Calculated properties

Q: What does r2SCAN meta-GGA give for Sc3HfSi8(101) surface (Pmm2, #25)?
A: The γ_surf is 1.50 J/m2.

Task: estimate the r2SCAN meta-GGA result for YTaN2(010) surface (Pnma, #62).
Answer: γ_surf 2.13 J/m2

Q: What does r2SCAN+rVV10 give for Ga3Se(10-11) surface (R-3m, #166)?
A: The γ_surf is 0.53 J/m2.

Q: What does r2SCAN meta-GGA give for ordered Mg0.5Cd0.5SiP2(103) surface (I-4, #82) (remark: may be polar)?
A: The γ_surf is 1.01 J/m2.

Q: What does r2SCAN meta-GGA give for the (11-20) surface of NiAs-type PtSn (P63/mmc)?
A: The γ_surf is 1.16 J/m2.

Q: What does r2SCAN meta-GGA give for K2SnBi(100) surface (P21/m, #11)?
A: The γ_surf is 0.30 J/m2.

Task: estimate the r2SCAN+rVV10 result for ordered Mg0.75Cd0.25O(010) surface (Pmn21, #31).
Answer: γ_surf 1.37 J/m2

Q: What does r2SCAN meta-GGA give for GaTiO3(11-22) surface (P-31m, #162)?
A: The γ_surf is 0.94 J/m2.

Q: What does r2SCAN meta-GGA give for V6AlGe(221) surface (Pm-3, #200)?
A: The γ_surf is 2.33 J/m2.

Q: What does r2SCAN+rVV10 give for Ca5Au3(001) surface (I4/mcm, #140)?
A: The γ_surf is 0.70 J/m2.

Task: estimate the r2SCAN meta-GGA result for the (001) surface of Hg2CdS3 (Imm2).
Answer: γ_surf 0.32 J/m2

Task: estimate the r2SCAN meta-GGA result for the (411) surface of Zr10NiSnSb4 (I422) (no spin).
Answer: γ_surf 1.55 J/m2

Task: estimate the r2SCAN meta-GGA result for VIrBe4(110) surface (F-43m, #216).
Answer: γ_surf 2.78 J/m2

Q: What does r2SCAN meta-GGA give for BaCu2Te2(101) surface (Pnma, #62)?
A: The γ_surf is 0.45 J/m2.

Task: estimate the r2SCAN+rVV10 result for LiAsF6·3H2O(20-21) surface (P63mc, #186).
Answer: γ_surf 0.26 J/m2

Task: estimate the r2SCAN meta-GGA result for ZrMn6Sn6(20-21) surface (P6/mmm, #191).
Answer: γ_surf 1.01 J/m2

Q: What does r2SCAN meta-GGA give for Y4CuS3(201) surface (Cmmm, #65)?
A: The γ_surf is 0.79 J/m2.

Q: What does r2SCAN+rVV10 give for the (011) surface of NbI4 (Cmc21)?
A: The γ_surf is 0.17 J/m2.

Q: What does r2SCAN+rVV10 give for the (110) surface of HgAl2Te4 (I-4) (remark: may be polar)?
A: The γ_surf is 0.55 J/m2.

Q: What does r2SCAN meta-GGA give for TaGe(210) surface (P213, #198)?
A: The γ_surf is 2.08 J/m2.

Task: estimate the r2SCAN meta-GGA result for FeSb2O6(110) surface (P42/mnm, #136).
Answer: γ_surf 0.79 J/m2

Q: What does r2SCAN+rVV10 give for In3Te2Se2(31-1) surface (C2/m, #12)?
A: The γ_surf is 0.36 J/m2.

Q: What does r2SCAN meta-GGA give for BaTi2O5(111) surface (Pnma, #62)?
A: The γ_surf is 0.85 J/m2.

Task: estimate the r2SCAN meta-GGA result for Na7Tl(100) surface (Fm-3m, #225).
Answer: γ_surf 0.26 J/m2

Task: estimate the r2SCAN+rVV10 result for KDySe4(111) surface (P4/nbm, #125).
Answer: γ_surf 0.58 J/m2

Q: What does r2SCAN meta-GGA give for the (101) surface of In6S7 (P21/m)?
A: The γ_surf is 0.30 J/m2.

Q: What does r2SCAN meta-GGA give for Ba2Cd3Bi4(131) surface (Cmce, #64)?
A: The γ_surf is 0.45 J/m2.

Task: estimate the r2SCAN+rVV10 result for AgHg2AlTe4(101) surface (I-42m, #121) (remark: perhaps lowered by a distortion).
Answer: γ_surf 0.33 J/m2

Q: What does r2SCAN meta-GGA give for Ce3GeTe2(10-1) surface (C2/m, #12)?
A: The γ_surf is 0.56 J/m2.

Task: estimate the DFT (PBEsol) result for NbCrSi(20-21) surface (P-62m, #189) (without spin polarization).
Answer: γ_surf 2.88 J/m2

Task: estimate the r2SCAN meta-GGA result for PdCu7(311) surface (Fm-3m, #225).
Answer: γ_surf 1.81 J/m2

Task: estimate the r2SCAN meta-GGA result for RaVSe3(010) surface (Cmc21, #36).
Answer: γ_surf 0.32 J/m2